Calculated properties

r2SCAN molecular dynamics predicts that one impact of a neutral 25 eV Br atom on Br-Si(100)(2×1) with one Si-Br bond on each dimer atom (incident along the normal, aimed at a point 0.1 Å from the highest Si atom, on a line that passes 0.77 Å from Br 2.1 Å above the top and 0.10 Å from Si at the top, slab at 0 K, depths below the host's highest atom, negative above it) (remark: one trajectory, not a mean) has a projectile–nearest-atom separation at 47.8 fs of 2.11 Å, a projectile–nearest-atom separation at 63.9 fs of 2.37 Å, a projectile–nearest-atom separation at 160.2 fs of 2.32 Å, a projectile–nearest-atom separation at 285.5 fs of 2.22 Å, a projectile–nearest-atom separation at 369.5 fs of 2.34 Å and a projectile–nearest-atom separation at 495.2 fs of 2.14 Å.